First-principles data

formula, symmetry, system, method, remark, work function [eV]
HfLaRh2, #123, "(110) face, film 6.9 angstroms in thickness", HSE06 hybrid DFT, -, 3.25
PtGaSi, P4/nmm, "(101) surface, 10.1 Å film", r2SCAN+rVV10, -, 4.92
CGe4, #166, "(11-20) face, film 7.4 angstroms in thickness", vdW-DF2, -, 4.86
PPd2, #225, "(110) face, film 10.0 angstroms in thickness", HSE06 hybrid DFT, -, 4.73
NiAs-type AlP, -, "(11-20) face, film 7.2 angstroms in thickness", DFT-LDA, doubtful, 5.81
In4PdY5, #123, "(110) face, film 9.9 angstroms in thickness", DFT-LDA, -, 3.12
CoCu3Sn6, #14, "(001) face, film 13.7 angstroms in thickness", DFT-LDA, -, 4.31
BaGaMgSn2, #119, "(100) face, film 7.0 angstroms in thickness", GGA-PBEsol, -, 3.45
NbNi2, #63, "(100) face, film 7.8 angstroms in thickness", DFT-LDA, -, 4.93
C2CaRu2, #139, "(100) face, film 7.5 angstroms in thickness", HISS+SOC, -, 4.50
LaCo4B4, P42/n, "(001) surface, 5.6 Å film", HSE06 hybrid DFT, -, 3.84
Ag5AlLa6, -, "slab model of the (010) surface, t_film ≈ 8 Å, surface ∥ parent {110}_cubic, outermost Ag → Au", HSE12s, -, 2.97
V2WSi6, C222, "(001) surface, 19.1 Å film", HISS, -, 4.35
Co2MoNi, #119, "(100) face, film 7.1 angstroms in thickness", GGA-PBEsol, -, 4.76
Ag3IrY4, #123, "(110) face, film 7.4 angstroms in thickness", vdW-DF-C09, -, 2.85
SrNi3Ge2, P63/mmc, "(10-10) surface, 3.5 Å film", HSE06 hybrid DFT, -, 4.38
NNbTa, #11, "(010) face, film 9.3 angstroms in thickness", r2SCAN meta-GGA, -, 3.61
Ba2RhNi2, R-3m, "(11-20) surface, 8.5 Å film", r2SCAN meta-GGA, -, 2.33
CrTe4Ti2, -, "slab model of the (110) surface, with a thickness of about 7 Å, orientation given in the ordered crystal's own axes", r2SCAN meta-GGA, doubtful, 4.82
CGe3Si6, #160, "(11-20) face, film 7.5 angstroms in thickness", GGA-PBEsol, "doubtful: the cells may differ in a second way, such as a distortion that only some of them made, so their differences needn't come from the stated change", 4.88
In2Sn5, #71, "(100) face, film 8.5 angstroms in thickness", r2SCAN meta-GGA, -, 4.07
GeTi3, #63, "(010) face, film 9.1 angstroms in thickness", HSE12s, -, 4.52
Ir2La2Ni, #71, "(100) face, film 4.3 angstroms in thickness", MS0, -, 2.56
NiRuSc2, #123, "(110) face, film 13.5 angstroms in thickness", GGA-PBEsol, -, 4.00
S4SnY5, #87, "(100) face, film 13.3 angstroms in thickness", HSE06 hybrid DFT, -, 2.70
Ni2SiZr, -, "slab model of the (10-10) surface, slab thickness of about 10 Å, indexed in the ordered cell, Ni atoms nearest the surface replaced with Pt", N12, -, 3.67
InNi2Np2, #127, "(100) face, film 10.5 angstroms in thickness", LDA+SOC, not the ground state; doubtful, 3.49
Mo2V9, #12, "(110) face, film 7.9 angstroms in thickness", HSE06 hybrid DFT, -, 4.12
Co3Pd2Pt, -, "slab model of the (100) surface, slab thickness of about 11 Å, indexed in the ordered cell, Pd atoms nearest the surface replaced with Cu", HSE06 hybrid DFT, -, 3.99
Ag2Pt3, #166, "(0001) face, film 11.7 angstroms in thickness", r2SCAN+SOC, -, 5.82
Pd5Al6, C2/m, "(110) surface, 11.0 Å film", vdW-DF3-opt1, -, 4.48
BCo, #141, "(110) face, film 4.1 angstroms in thickness", DFT-LDA, -, 5.52